Calculated properties

Formula	Space group	Functional	Density of electronic states at εF [per eV per atom]
LiLaTl2	Fm-3m	r²SCAN	0.38
Sr2Cu3ZnAs4	P-4m2	r²SCAN	0.14
Sr3Ga4	Cmcm	r²SCAN	0.55
ScIr7	Fm-3m	r²SCAN	0.62